According to SevenNet-l3i5 (machine-learned potential), hexagonal Cl$_2$Sr (space group P6$_3$/mmc, no. 194) has an E$_{form}$ of -2.34 eV atom⁻¹. In the lab, Cl2Sr (Fm-3m) shows a formation enthalpy of -828 kJ/mol (standard enthalpy, from Born-Haber cycle data).
At the r2SCAN level, Sn3Ge3Se5Te (space group P3m1) shows an E$_{form}$ of -0.25 eV atom⁻¹.
At the M06-2X level, monoclinic C$_6$H$_3$I$_3$ (space group C2/c, no. 15) shows a calculated minimum direct band gap of 6.164 eV.
At the PBEsol level, tetragonal Au$_2$CCoMg (space group P4/mmm, no. 123) shows an E$_{form}$ of 0.27 eV atom⁻¹.
According to SevenNet-l3i5 (machine-learned potential), monoclinic Al$_2$C$_3$Cr$_2$ (space group C2/m, no. 12) has a softest optical mode frequency at q = 0 (negative if unstable) of 188.7 cm⁻¹.
According to v2-sregTM, Cu2ZnGeS4 (space group Ama2) has a D(E) averaged from about 0.4 eV below to about 0.4 eV above E$_F$ of 0.326 states/eV per atom.
According to r2SCAN, orthorhombic CrGa$_2$O$_8$Te (space group Cmmm, no. 65) ((001)-plane biaxial strain: +2.4%) has a maximum first-shell bond length around gallium of 2.078 angstrom and an out-of-plane strain ε$_⊥$ for the (001) orientation of -1.304 %.
At the LDA level, tetragonal BaRhRuSn$_2$ (space group P4/nmm, no. 129) (remark: doubtful: it includes the strain energy of another functional's geometry) shows an E$_{form}$ of -0.34 eV atom⁻¹.